Relaxed structures from a DFT study of these cases:
- an S vacancy with added H near the interface of amorphous SiO2 on monolayer MoS2
- an S vacancy near the interface of amorphous SiO2 on monolayer MoS2

They can include metastable forms and reference structures, such as a clean host or a free molecule. Learned potentials proposed many of the starting structures, and made any amorphous part.

A periodic cell (H9Mo16O86S31Si41, charge -3), relaxed in r2SCAN+rVV10:
183
Lattice="12.6898 0 0 0 10.9897 0 0 0 22.2049" pbc="T T T"
S 2.25 2.877 1.328
S 0.65 0.08 1.413
S 3.814 0.138 1.429
S 5.482 2.9 1.404
S 11.778 2.9 1.438
S 3.839 5.597 1.415
S 0.623 5.663 1.404
S 7.003 0.148 1.474
S 10.182 0.15 1.483
S 8.609 2.901 1.473
S 7.016 5.652 1.46
S 10.17 5.661 1.488
S 2.243 8.349 1.472
S 5.413 8.381 1.461
S 8.592 8.408 1.484
S 11.749 8.383 1.488
Mo 0.725 1.902 2.907
Mo 3.863 2.051 2.903
Mo 2.166 4.687 2.903
Mo 7.008 1.988 3.019
Mo 10.206 1.996 3.014
Mo 5.447 4.693 2.987
Mo 8.582 4.739 3.032
Mo 11.788 4.749 2.998
Mo 0.654 7.438 3.022
Mo 3.824 7.42 2.993
Mo 7.006 7.475 3.026
Mo 10.17 7.487 3.046
Mo 2.218 10.194 2.993
Mo 5.39 10.229 3.002
Mo 8.584 10.229 3.038
Mo 11.781 10.214 3.027
H 2.252 2.869 3.807
S 3.778 0.243 4.511
S 11.895 2.877 4.524
S 3.77 5.528 4.506
S 5.38 8.377 4.548
S 0.711 0.182 4.573
S 6.97 0.154 4.571
S 10.195 0.164 4.56
S 5.363 2.899 4.565
S 8.609 2.903 4.584
S 0.692 5.567 4.578
S 6.985 5.64 4.577
S 10.199 5.635 4.575
S 2.257 8.358 4.553
S 8.575 8.396 4.596
S 11.78 8.379 4.599
H 10.928 0.954 6.453
H 4.874 9.057 6.542
H 10.972 6.345 6.674
O 11.079 1.162 7.391
O 4.644 9.346 7.445
O 10.989 6.523 7.636
O 10.943 3.871 7.693
H 10.266 8.204 7.657
O 9.745 9.017 7.766
O 0.643 2.659 7.879
Si 11.697 2.483 8.021
O 7.247 9.822 8.037
Si 5.692 10.02 8.437
Si 10.824 5.214 8.577
O 5.319 0.594 8.687
Si 8.47 9.015 8.725
O 3.144 2.128 8.852
Si 1.578 2.306 9.155
O 8.005 7.515 9.154
O 9.36 5.248 9.296
Si 4.592 1.764 9.493
O 5.564 3.048 9.508
O 6.629 5.346 9.535
O 11.474 2.245 9.653
O 12.016 5.198 9.691
O 0.999 0.896 9.787
Si 8.053 6.062 9.807
O 5.562 9.303 9.893
O 8.807 9.752 10.139
O 1.339 3.476 10.285
Si 5.572 4.428 10.33
O 4.069 5.008 10.34
Si 12.202 1.046 10.448
O 1.696 6.058 10.439
O 11.27 10.714 10.452
Si 0.599 4.875 10.617
O 3.817 7.538 10.758
Si 9.759 10.648 11.036
O 9.162 1.18 11.137
O 4.409 1.443 11.081
Si 3.172 6.117 11.079
Si 4.602 8.879 11.084
O 8.122 6.032 11.437
O 3.484 10.019 11.376
O 5.925 4.299 11.926
O 12.501 1.436 12.007
O 10.578 5.953 11.978
Si 3.781 0.422 12.148
O 9.179 3.619 12.196
O 0.201 4.953 12.216
O 7.031 2.065 12.422
Si 8.657 2.091 12.372
Si 9.173 5.247 12.36
O 5.54 8.698 12.405
O 0.79 10.02 12.533
O 9.784 10.05 12.561
O 2.417 1.069 12.72
O 3.102 5.886 12.698
O 12.571 7.566 12.738
Si 0.876 0.617 12.898
Si 11.922 6.088 12.857
Si 6.13 3.223 13.105
O 4.839 0.047 13.329
Si 0.725 8.717 13.482
Si 5.844 9.783 13.572
O 7.367 10.295 13.567
O 9.129 1.299 13.73
O 4.726 2.73 13.758
O 2.231 8.153 13.751
Si 8.924 10.663 13.8
O 8.919 5.564 13.917
Si 2.818 6.672 14.084
O 0.453 0.826 14.437
O 6.986 3.782 14.377
O 11.477 5.934 14.411
O 4.224 6.78 14.897
O 0.067 9.23 14.89
O 1.693 5.95 15.026
O 5.576 9.072 14.987
Si 9.98 6.003 15.051
O 9.437 10.057 15.191
Si 4.151 2.782 15.281
O 2.904 3.775 15.311
O 9.438 7.449 15.52
Si 0.325 10.682 15.587
O 3.673 1.326 15.781
Si 4.89 7.899 15.861
Si 6.87 3.588 15.988
Si 1.918 4.761 16.117
O 5.295 3.363 16.275
O 10.015 4.94 16.262
Si 9.307 8.87 16.283
O 1.724 10.626 16.382
O 11.853 0.187 16.549
O 7.693 2.279 16.498
O 0.611 3.897 16.581
O 3.717 8.574 16.742
O 7.478 4.851 16.806
O 6.02 7.32 16.882
Si 2.754 0.734 16.976
O 7.898 9.081 17.069
O 10.56 8.917 17.275
Si 8.967 4.883 17.5
O 2.582 5.348 17.476
O 9.705 1.064 17.681
O 1.944 1.923 17.697
Si 11.264 0.773 17.931
Si 8.48 2.076 17.915
Si 0.721 2.964 17.94
Si 6.747 8.33 17.966
O 3.677 10.935 18.025
Si 3.904 9.338 18.172
O 12.064 2.142 18.275
O 9.121 3.516 18.34
O 9.293 6.17 18.377
O 0.05 8.424 18.621
O 5.486 9.183 18.561
Si 11.235 9.018 18.745
O 7.411 1.522 18.979
O 1.119 3.956 19.145
Si 2.206 5.181 19.074
O 2.767 8.732 19.132
O 11.373 10.617 19.073
O 7.523 7.753 19.249
O 1.492 6.509 19.621
Si 1.326 8.117 19.611
Si 8.985 7.141 19.652
O 10.203 8.235 19.725
O 3.578 4.856 19.841
H 7.574 1.536 19.926
H 3.629 4.916 20.804
O 8.804 6.291 20.972
O 0.86 8.762 20.988
H 9.411 6.206 21.731
H 1.383 8.676 21.811

A periodic cell (H9Mo16O86S31Si41, charge -2, net moment 1 μB), relaxed in r2SCAN+rVV10:
183
Lattice="12.6898 0 0 0 10.9897 0 0 0 22.2049" pbc="T T T"
S 2.448 2.833 1.339
S 4.046 0.049 1.411
S 0.871 0.084 1.444
S 5.664 2.843 1.415
S 11.954 2.862 1.439
S 0.828 5.615 1.423
S 4.031 5.562 1.424
S 7.222 0.092 1.474
S 10.396 0.101 1.493
S 8.812 2.849 1.48
S 7.217 5.592 1.476
S 10.379 5.609 1.491
S 2.45 8.316 1.484
S 5.63 8.323 1.467
S 11.958 8.34 1.498
S 8.803 8.356 1.493
Mo 4.044 1.909 2.89
Mo 0.893 1.967 2.945
Mo 2.375 4.636 2.922
Mo 7.209 1.93 3.017
Mo 10.404 1.946 3.03
Mo 5.617 4.646 2.993
Mo 8.796 4.68 3.04
Mo 11.975 4.694 3.016
Mo 0.861 7.399 3.032
Mo 4.034 7.383 3.001
Mo 7.213 7.422 3.033
Mo 2.472 10.171 3.004
Mo 5.614 10.168 3.01
Mo 8.795 10.176 3.046
Mo 11.996 10.176 3.034
Mo 10.38 7.435 3.052
H 2.587 2.789 3.837
S 4.012 0.165 4.539
S 5.547 2.821 4.535
S 3.968 5.499 4.519
S 7.188 0.105 4.579
S 10.407 0.106 4.57
S 0.922 0.169 4.554
S 8.798 2.845 4.59
S 12.055 2.861 4.568
S 0.89 5.522 4.585
S 7.181 5.576 4.574
S 10.393 5.592 4.589
S 2.465 8.326 4.561
S 5.6 8.321 4.562
S 8.783 8.342 4.602
S 11.989 8.34 4.605
H 10.961 0.981 6.482
H 4.93 9.008 6.577
H 11.008 6.375 6.741
O 11.04 1.209 7.421
O 4.621 9.402 7.408
O 10.904 3.908 7.72
O 10.967 6.556 7.697
H 10.227 8.221 7.722
O 9.683 9.026 7.772
O 0.598 2.699 7.927
O 7.204 9.845 8.048
Si 11.653 2.522 8.075
Si 5.649 10.049 8.449
Si 10.78 5.238 8.63
O 5.26 0.617 8.692
Si 8.42 9.035 8.751
O 3.088 2.144 8.884
Si 1.528 2.332 9.208
O 7.953 7.537 9.178
O 9.307 5.275 9.318
Si 4.544 1.786 9.514
O 5.506 3.076 9.499
O 6.578 5.372 9.543
O 11.415 2.277 9.695
O 11.959 5.199 9.747
O 0.936 0.921 9.819
Si 7.998 6.085 9.838
O 5.505 9.316 9.89
O 8.758 9.771 10.16
O 1.29 3.493 10.342
Si 5.51 4.455 10.327
O 4.009 5.043 10.324
Si 12.143 1.071 10.488
O 1.632 6.077 10.472
O 11.212 10.741 10.47
Si 0.545 4.891 10.677
O 3.746 7.57 10.743
O 4.383 1.467 11.101
Si 3.119 6.146 11.083
Si 4.538 8.903 11.084
Si 9.705 10.67 11.062
O 9.098 1.197 11.158
O 3.432 10.054 11.368
O 8.067 6.047 11.465
O 5.848 4.319 11.92
O 12.44 1.459 12.044
O 10.523 5.971 12.02
Si 3.732 0.446 12.159
O 9.123 3.635 12.212
O 0.148 4.977 12.272
O 6.968 2.092 12.441
Si 8.594 2.111 12.393
Si 9.117 5.26 12.392
O 5.473 8.712 12.405
O 0.732 10.048 12.551
O 9.74 10.071 12.583
O 2.366 1.101 12.713
O 3.078 5.919 12.704
O 12.51 7.589 12.778
Si 0.831 0.642 12.92
Si 11.862 6.112 12.907
Si 6.051 3.248 13.103
O 4.774 0.053 13.348
Si 0.674 8.745 13.5
O 7.309 10.316 13.545
Si 5.792 9.795 13.569
O 2.187 8.187 13.748
O 9.065 1.318 13.75
O 4.65 2.741 13.753
Si 8.862 10.683 13.812
O 8.859 5.56 13.951
Si 2.765 6.704 14.083
O 6.886 3.841 14.372
O 0.443 0.851 14.467
O 11.407 5.96 14.461
O 4.153 6.811 14.93
O 0.031 9.255 14.916
O 1.617 5.986 15.001
O 5.559 9.076 14.988
Si 9.906 6.013 15.09
O 9.349 10.069 15.208
Si 4.064 2.807 15.271
O 2.825 3.811 15.291
O 9.34 7.456 15.547
Si 0.266 10.709 15.611
O 3.565 1.359 15.777
Si 4.832 7.937 15.871
Si 6.778 3.625 15.977
Si 1.83 4.793 16.088
O 5.206 3.378 16.274
O 9.934 4.966 16.317
Si 9.247 8.882 16.298
O 11.758 0.218 16.529
O 7.61 2.31 16.46
O 1.631 10.662 16.469
O 0.523 3.928 16.552
O 3.673 8.661 16.734
O 7.381 4.88 16.812
O 5.937 7.359 16.925
Si 2.667 0.794 17
O 7.857 9.101 17.128
O 10.526 8.919 17.26
Si 8.859 4.894 17.529
O 2.484 5.391 17.451
O 9.608 1.086 17.648
O 1.867 1.991 17.719
Si 11.168 0.807 17.908
Si 8.373 2.083 17.89
Si 0.619 3.014 17.921
O 3.628 0.03 18.042
Si 6.676 8.367 17.992
Si 3.85 9.418 18.163
O 11.969 2.178 18.251
O 8.983 3.518 18.362
O 9.168 6.168 18.437
O 5.441 9.284 18.56
O 12.672 8.468 18.686
Si 11.16 9.052 18.744
H 6.743 0.857 18.888
O 7.371 1.567 19.037
Si 2.118 5.213 19.043
O 0.99 4.027 19.122
O 2.72 8.797 19.124
O 11.28 10.654 19.057
O 7.408 7.786 19.305
O 1.476 6.561 19.633
Si 1.291 8.165 19.622
Si 8.886 7.184 19.674
O 10.105 8.274 19.705
O 3.49 4.822 19.789
H 3.537 4.839 20.751
O 0.889 8.799 21.032
O 8.88 6.414 21.064
H 8.105 6.209 21.603
H 1.481 8.728 21.799

A periodic cell (H9Mo16O86S31Si41, charge -1), relaxed in r2SCAN+rVV10:
183
Lattice="12.6898 0 0 0 10.9897 0 0 0 22.2049" pbc="T T T"
S 3.955 0.017 1.428
S 2.362 2.815 1.37
S 5.58 2.819 1.426
S 0.774 5.591 1.45
S 0.778 0.098 1.489
S 7.131 0.055 1.485
S 10.31 0.067 1.511
S 8.727 2.808 1.493
S 11.872 2.807 1.45
S 3.914 5.528 1.477
S 7.117 5.556 1.487
S 10.285 5.581 1.49
S 2.364 8.297 1.525
S 5.531 8.284 1.49
S 8.713 8.321 1.506
S 11.882 8.321 1.52
Mo 3.969 1.88 2.903
Mo 7.122 1.895 3.03
Mo 0.797 2.027 2.988
Mo 2.244 4.572 2.983
Mo 5.523 4.609 3.018
Mo 8.707 4.643 3.045
Mo 11.881 4.657 3.011
Mo 3.94 7.358 3.041
Mo 7.123 7.384 3.046
Mo 5.527 10.136 3.028
Mo 2.384 10.162 3.033
Mo 10.317 1.909 3.054
Mo 0.774 7.378 3.066
Mo 10.294 7.402 3.062
Mo 8.707 10.142 3.057
Mo 11.899 10.158 3.063
H 2.631 2.642 3.922
S 3.867 5.461 4.546
S 3.936 0.139 4.555
S 7.104 0.07 4.595
S 10.297 0.07 4.6
S 0.824 0.182 4.561
S 5.471 2.785 4.554
S 8.708 2.812 4.602
S 11.947 2.873 4.588
S 0.761 5.493 4.617
S 7.096 5.54 4.588
S 10.297 5.555 4.591
S 2.373 8.317 4.599
S 5.523 8.289 4.583
S 8.696 8.306 4.613
S 11.893 8.312 4.628
H 4.923 8.994 6.624
H 11.587 6.535 6.979
H 10.565 0.85 7.086
O 11.426 1.273 7.139
O 4.63 9.573 7.342
O 10.982 3.92 7.687
H 10.278 8.329 7.697
O 9.722 9.123 7.747
O 11.051 6.594 7.78
Si 11.771 2.553 8.04
O 0.704 2.77 7.954
O 7.225 9.842 8.011
Si 5.68 10.075 8.444
Si 10.848 5.226 8.643
Si 8.451 9.061 8.731
O 5.348 0.637 8.767
O 3.152 2.132 8.908
O 8.05 7.543 9.125
Si 1.597 2.328 9.241
O 9.361 5.275 9.278
Si 4.613 1.823 9.549
O 5.553 3.125 9.478
O 6.636 5.409 9.511
O 11.429 2.232 9.621
O 0.964 0.906 9.778
O 12.004 5.1 9.775
Si 8.065 6.1 9.809
O 5.527 9.245 9.827
O 8.758 9.804 10.138
Si 5.561 4.506 10.305
O 4.072 5.12 10.284
Si 12.169 1.048 10.445
O 1.347 3.447 10.411
O 11.223 10.726 10.426
O 1.655 6.042 10.464
Si 0.592 4.849 10.721
O 3.681 7.637 10.742
Si 4.548 8.933 11.048
Si 9.723 10.681 11.049
O 9.138 1.216 11.139
O 4.451 1.554 11.143
Si 3.142 6.174 11.067
O 3.501 10.144 11.29
O 8.136 6.068 11.432
O 5.891 4.361 11.897
O 12.454 1.449 11.998
O 10.582 5.977 12.013
Si 3.774 0.498 12.152
O 9.171 3.65 12.19
O 0.193 4.967 12.31
O 7.005 2.127 12.415
Si 8.63 2.131 12.375
Si 9.17 5.274 12.375
O 5.482 8.742 12.368
O 0.774 10.056 12.518
O 9.757 10.079 12.564
O 2.386 1.13 12.678
O 3.127 5.932 12.683
O 12.565 7.59 12.763
Si 0.857 0.653 12.884
Si 11.909 6.12 12.921
Si 6.082 3.281 13.075
O 4.784 0.065 13.352
Si 0.723 8.758 13.474
Si 5.807 9.807 13.549
O 7.324 10.332 13.517
O 9.09 1.329 13.73
O 4.679 2.769 13.719
O 2.241 8.212 13.716
Si 8.876 10.695 13.791
O 8.894 5.571 13.93
Si 2.797 6.721 14.056
O 0.461 0.864 14.429
O 6.905 3.875 14.35
O 11.43 5.993 14.469
O 1.621 6.008 14.943
O 4.167 6.816 14.931
O 0.075 9.267 14.887
O 5.585 9.072 14.96
Si 9.923 6.032 15.084
Si 4.08 2.838 15.23
O 2.839 3.839 15.239
O 9.363 10.08 15.185
O 9.333 7.466 15.538
Si 0.286 10.725 15.577
O 3.573 1.391 15.733
Si 4.848 7.952 15.858
Si 6.789 3.651 15.952
Si 1.829 4.813 16.026
O 5.214 3.405 16.247
O 9.944 4.989 16.316
Si 9.256 8.898 16.278
O 7.62 2.332 16.426
O 11.763 0.22 16.483
O 0.527 3.937 16.488
O 1.641 10.7 16.452
O 3.694 8.694 16.716
O 7.388 4.898 16.803
O 5.949 7.383 16.921
Si 2.686 0.831 16.962
O 7.871 9.133 17.112
O 10.539 8.922 17.238
O 2.469 5.416 17.391
Si 8.864 4.904 17.522
O 9.617 1.094 17.609
O 1.899 2.035 17.692
Si 11.177 0.816 17.86
Si 8.381 2.09 17.853
Si 0.622 3.034 17.861
O 3.657 0.078 18.005
Si 6.69 8.4 17.974
Si 3.872 9.465 18.136
O 11.983 2.186 18.196
O 8.98 3.521 18.348
O 9.167 6.159 18.46
O 5.461 9.327 18.543
O 0.003 8.487 18.668
Si 11.179 9.068 18.716
H 6.813 0.789 18.837
O 7.367 1.559 18.989
Si 2.119 5.225 18.985
O 11.296 10.672 19.02
O 0.98 4.052 19.068
O 2.735 8.872 19.11
O 7.426 7.82 19.287
O 1.553 6.597 19.579
Si 1.323 8.194 19.588
Si 8.901 7.218 19.66
O 10.131 8.291 19.689
O 3.443 4.847 19.824
H 3.689 3.929 19.951
O 0.907 8.781 21.02
O 8.873 6.522 21.098
H 8.066 6.171 21.489
H 1.511 8.698 21.773

A periodic cell (H9Mo16O86S31Si41, charge -1), relaxed in r2SCAN+rVV10:
183
Lattice="12.6898 0 0 0 10.9897 0 0 0 22.2049" pbc="T T T"
S 2.337 2.745 1.348
S 11.849 2.738 1.435
S 5.564 2.75 1.402
S 0.75 5.522 1.43
S 3.892 5.458 1.449
S 3.934 10.94 1.405
S 0.754 0.033 1.472
S 10.288 0 1.493
S 8.708 2.739 1.476
S 7.102 5.491 1.466
S 10.264 5.512 1.473
S 2.342 8.23 1.504
S 5.514 8.218 1.47
S 8.693 8.256 1.493
S 11.859 8.252 1.5
S 7.113 10.977 1.468
Mo 3.95 1.817 2.878
Mo 7.102 1.828 3.011
Mo 10.296 1.839 3.04
Mo 0.775 1.961 2.97
Mo 2.22 4.502 2.96
Mo 5.506 4.54 2.992
Mo 8.687 4.575 3.027
Mo 11.86 4.589 2.995
Mo 0.754 7.31 3.045
Mo 3.92 7.293 3.016
Mo 7.103 7.318 3.03
Mo 10.273 7.333 3.046
Mo 2.362 10.096 3.011
Mo 5.506 10.069 3.008
Mo 8.689 10.076 3.043
Mo 11.876 10.089 3.043
H 2.616 2.579 3.9
S 0.802 0.114 4.543
S 3.914 0.077 4.529
S 5.45 2.72 4.532
S 3.847 5.393 4.517
S 7.082 0.004 4.577
S 10.281 0.002 4.588
S 8.687 2.744 4.586
S 11.924 2.804 4.574
S 0.742 5.425 4.598
S 7.074 5.471 4.568
S 10.275 5.486 4.576
S 2.354 8.25 4.577
S 5.5 8.223 4.565
S 8.677 8.239 4.6
S 11.873 8.244 4.609
H 4.965 9.037 6.606
H 11.557 6.554 6.944
O 11.213 1.337 7.109
O 4.676 9.651 7.296
H 10.828 0.521 7.445
O 11.001 3.937 7.676
H 10.297 8.386 7.712
O 11.041 6.613 7.759
O 9.771 9.198 7.809
O 0.677 2.727 7.93
Si 11.735 2.541 8.033
O 7.25 9.88 8.042
Si 5.695 10.105 8.447
Si 10.855 5.244 8.626
O 5.355 0.656 8.811
Si 8.471 9.095 8.762
O 3.143 2.135 8.899
O 8.084 7.564 9.108
Si 1.584 2.326 9.221
O 9.37 5.285 9.268
O 5.535 3.163 9.47
O 6.649 5.434 9.507
Si 4.605 1.855 9.559
O 11.424 2.223 9.618
O 0.962 0.907 9.783
O 12.009 5.129 9.76
Si 8.081 6.12 9.799
O 5.503 9.223 9.792
O 8.757 9.812 10.186
Si 5.569 4.54 10.306
O 4.09 5.176 10.291
O 1.336 3.459 10.378
O 11.225 10.736 10.44
Si 12.173 1.058 10.462
O 1.663 6.055 10.454
Si 0.595 4.865 10.704
O 3.649 7.683 10.793
Si 4.549 8.967 11.046
Si 3.139 6.203 11.082
Si 9.73 10.701 11.08
O 9.151 1.238 11.157
O 4.439 1.62 11.158
O 3.525 10.2 11.278
O 8.15 6.096 11.422
O 5.901 4.386 11.897
O 12.462 1.468 12.007
O 10.594 6.006 12
Si 3.783 0.543 12.162
O 9.181 3.68 12.192
O 0.198 4.982 12.293
O 7.014 2.154 12.417
Si 8.639 2.163 12.386
Si 9.182 5.306 12.37
O 5.506 8.793 12.351
O 0.794 10.078 12.527
O 9.776 10.113 12.598
O 2.391 1.157 12.699
O 3.109 5.936 12.693
O 12.588 7.61 12.751
Si 0.864 0.673 12.9
Si 11.923 6.144 12.905
Si 6.095 3.311 13.082
O 4.797 0.103 13.355
Si 0.736 8.775 13.48
Si 5.819 9.843 13.549
O 7.337 10.37 13.533
O 9.098 1.369 13.745
O 4.695 2.804 13.737
O 2.251 8.225 13.731
Si 8.887 10.735 13.817
O 8.909 5.615 13.923
Si 2.804 6.732 14.07
O 0.451 0.883 14.438
O 6.932 3.901 14.351
O 11.449 6.024 14.454
O 4.191 6.826 14.917
O 0.08 9.284 14.89
O 1.642 6.027 14.98
O 5.587 9.094 14.951
Si 9.944 6.07 15.075
O 9.37 10.125 15.213
Si 4.109 2.867 15.256
O 2.861 3.858 15.276
O 9.361 7.505 15.534
Si 0.31 10.738 15.587
O 3.623 1.415 15.764
Si 4.865 7.963 15.849
Si 6.821 3.682 15.956
Si 1.858 4.836 16.067
O 5.249 3.445 16.257
O 9.977 5.021 16.301
Si 9.264 8.928 16.291
O 7.646 2.359 16.432
O 1.691 10.705 16.417
O 11.815 0.23 16.528
O 0.557 3.964 16.534
O 3.706 8.689 16.712
O 7.429 4.928 16.8
O 5.97 7.392 16.904
Si 2.715 0.836 16.971
O 7.874 9.147 17.118
O 10.538 8.954 17.259
O 2.507 5.444 17.429
Si 8.906 4.931 17.514
O 9.653 1.125 17.607
O 1.905 2.023 17.697
Si 11.207 0.84 17.889
Si 8.416 2.119 17.854
Si 0.657 3.046 17.9
O 3.664 0.062 18.019
Si 6.699 8.399 17.975
Si 3.875 9.449 18.14
O 12.009 2.21 18.236
O 9.03 3.55 18.338
O 9.215 6.187 18.449
O 5.46 9.303 18.556
O 0.002 8.508 18.67
Si 11.181 9.095 18.735
H 6.746 0.929 18.814
O 7.419 1.587 19.001
Si 2.145 5.256 19.017
O 1.031 4.059 19.104
O 2.738 8.838 19.104
O 11.301 10.696 19.052
O 7.439 7.809 19.281
O 1.498 6.597 19.626
Si 1.313 8.202 19.596
Si 8.92 7.226 19.658
O 10.137 8.313 19.71
O 3.524 4.876 19.762
H 3.564 4.902 20.724
O 0.907 8.83 21.015
O 8.89 6.511 21.087
H 8.085 6.129 21.454
H 1.507 8.744 21.77

A periodic cell (H9Mo16O86S31Si41, charge -1), relaxed in r2SCAN+rVV10:
183
Lattice="12.6898 0 0 0 10.9897 0 0 0 22.2049" pbc="T T T"
S 3.898 0.043 1.423
S 0.678 0.054 1.447
S 2.289 2.803 1.357
S 0.665 5.579 1.418
S 3.907 5.56 1.409
S 7.054 0.062 1.504
S 10.224 0.059 1.515
S 5.449 2.784 1.465
S 8.644 2.8 1.501
S 11.834 2.789 1.477
S 7.062 5.544 1.491
S 10.226 5.551 1.506
S 2.296 8.279 1.478
S 5.483 8.306 1.483
S 8.645 8.315 1.51
S 11.788 8.313 1.504
Mo 2.279 4.654 2.898
Mo 0.83 1.839 2.98
Mo 3.767 1.821 2.954
Mo 7.038 1.89 3.044
Mo 5.435 4.632 3.009
Mo 11.839 4.645 3.019
Mo 0.701 7.372 3.024
Mo 3.882 7.363 3.008
Mo 7.059 7.38 3.045
Mo 2.295 10.132 2.993
Mo 5.446 10.143 3.039
Mo 10.24 1.893 3.052
Mo 8.643 4.628 3.057
Mo 10.223 7.384 3.063
Mo 8.631 10.132 3.069
Mo 11.826 10.143 3.062
H 2.262 3.111 3.909
S 5.343 2.775 4.534
S 11.934 2.794 4.531
S 3.823 5.498 4.539
S 0.787 0.086 4.599
S 3.803 0.091 4.581
S 7.023 0.07 4.61
S 10.225 0.064 4.606
S 8.636 2.802 4.616
S 0.755 5.507 4.561
S 7.024 5.532 4.588
S 10.247 5.533 4.6
S 2.299 8.295 4.559
S 5.447 8.285 4.572
S 8.63 8.291 4.621
S 11.829 8.294 4.611
H 4.918 9.034 6.622
H 11.645 6.534 7.011
H 10.598 0.826 7.097
O 11.457 1.255 7.136
O 4.656 9.652 7.318
O 11.017 3.902 7.684
H 10.304 8.332 7.705
O 11.079 6.578 7.791
O 9.746 9.125 7.755
Si 11.803 2.532 8.041
O 0.737 2.748 7.959
O 7.247 9.83 8.024
Si 5.703 10.076 8.455
Si 10.877 5.205 8.647
Si 8.477 9.053 8.742
O 5.397 0.63 8.833
O 3.182 2.107 8.925
O 8.09 7.531 9.129
Si 1.625 2.305 9.25
O 9.387 5.255 9.278
O 5.569 3.133 9.495
O 6.666 5.405 9.525
Si 4.642 1.824 9.583
O 11.455 2.212 9.62
O 0.988 0.884 9.783
O 12.028 5.072 9.782
Si 8.098 6.089 9.816
O 5.518 9.188 9.797
O 8.776 9.797 10.149
Si 5.587 4.513 10.325
O 4.107 5.145 10.3
Si 12.193 1.029 10.45
O 1.373 3.425 10.42
O 11.243 10.711 10.433
O 1.675 6.02 10.468
Si 0.615 4.825 10.73
O 3.656 7.653 10.792
Si 4.56 8.934 11.049
O 9.161 1.21 11.147
Si 3.153 6.172 11.089
Si 9.744 10.674 11.059
O 4.473 1.585 11.18
O 3.542 10.171 11.279
O 8.172 6.061 11.438
O 5.914 4.362 11.917
O 12.477 1.433 12.001
O 10.615 5.973 12.018
Si 3.8 0.509 12.172
O 9.205 3.645 12.196
O 0.218 4.949 12.319
O 7.032 2.129 12.424
Si 8.657 2.129 12.383
Si 9.205 5.269 12.384
O 5.514 8.755 12.355
O 0.811 10.045 12.529
O 9.778 10.074 12.574
O 2.406 1.127 12.697
O 3.129 5.909 12.701
O 12.606 7.577 12.767
Si 0.878 0.642 12.895
Si 11.942 6.112 12.927
Si 6.111 3.28 13.095
O 4.802 0.06 13.371
Si 0.755 8.747 13.487
O 7.346 10.337 13.524
Si 5.832 9.804 13.552
O 9.118 1.327 13.737
O 4.712 2.769 13.748
O 2.271 8.198 13.738
Si 8.899 10.695 13.801
O 8.93 5.567 13.939
Si 2.82 6.704 14.076
O 0.47 0.855 14.435
O 6.945 3.868 14.366
O 11.463 5.996 14.475
O 4.203 6.793 14.93
O 0.099 9.258 14.895
O 1.653 6.001 14.981
O 5.615 9.051 14.953
Si 9.957 6.032 15.092
O 9.384 10.08 15.194
Si 4.121 2.838 15.265
O 2.876 3.835 15.279
O 9.361 7.464 15.546
Si 0.319 10.716 15.587
O 3.627 1.389 15.772
Si 4.881 7.932 15.856
Si 6.831 3.648 15.97
Si 1.867 4.808 16.067
O 5.258 3.414 16.27
O 9.991 4.99 16.325
Si 9.271 8.896 16.285
O 7.653 2.323 16.445
O 1.69 10.686 16.435
O 11.813 0.21 16.514
O 0.566 3.935 16.53
O 3.723 8.673 16.71
O 7.44 4.893 16.816
O 5.98 7.363 16.918
Si 2.72 0.815 16.982
O 7.883 9.126 17.112
O 10.547 8.928 17.252
O 2.51 5.419 17.431
Si 8.916 4.894 17.534
O 9.658 1.086 17.617
O 1.916 2.005 17.709
Si 11.217 0.81 17.884
Si 8.422 2.08 17.866
Si 0.661 3.022 17.899
O 3.673 0.04 18.027
Si 6.712 8.38 17.977
Si 3.889 9.427 18.14
O 12.015 2.182 18.23
O 9.037 3.509 18.353
O 9.219 6.144 18.48
O 0.019 8.47 18.645
O 5.474 9.285 18.558
Si 11.2 9.063 18.723
H 6.739 0.899 18.814
O 7.425 1.542 19.01
Si 2.148 5.229 19.019
O 11.328 10.662 19.042
O 1.023 4.041 19.103
O 2.751 8.81 19.101
O 7.458 7.797 19.283
O 1.515 6.572 19.635
Si 1.322 8.176 19.585
Si 8.934 7.208 19.669
O 10.161 8.284 19.705
O 3.524 4.833 19.761
H 3.566 4.859 20.722
O 0.898 8.817 20.994
O 8.893 6.525 21.114
H 8.086 6.144 21.475
H 1.484 8.715 21.759
